Calculated properties

| crystal | space group | theory | result |
|---|---|---|---|
| defect chalcopyrite In<sub>2</sub>CdSe<sub>4</sub> | - | r2SCAN+rVV10 | hole mass (in the ab plane) 0.75 m_e; hole mass (along c) 0.83 m_e |
| SnBS<sub>3</sub> | P2<sub>1</sub>/c | r2SCAN+rVV10 | hole mass (along b) 1.2 m_e; hole mass (at 2° from the normal to the bc plane) 1.5 m_e; hole mass (at 2° from c) 3.6 m_e |
| SnNa<sub>4</sub>S<sub>4</sub> | P-42<sub>1</sub>c | r²SCAN | hole mass (in the ab plane) 1.3 m_e; hole mass (along c) 2.0 m_e |
| SrYb4Si5O17 | P21/m | r²SCAN | hole mass (along c) 6.9 m_e |